rev-vdW-DF2 run on In 4-mer on clean Ge(100) reconstructed p(2×2) with buckled dimers, lowest form found, unreacted with the surface (remark: the same calculation in r2SCAN+rVV10 missed its lab check; may include a change of the surface itself) finished: adatom detachment energy (one atom, final state an isolated adatom) = 0.23 eV
DFT-PBEsol run on Nb_3 cluster supported on a MoSe2 monolayer, lowest form found, unreacted with the surface (remark: the same calculation in r2SCAN+rVV10 missed its lab check; rests on an intact structure that is metastable against reacting with the surface; the program warned about an electronic state) finished: adatom detachment energy (one atom, final state an isolated adatom) = 3.50 eV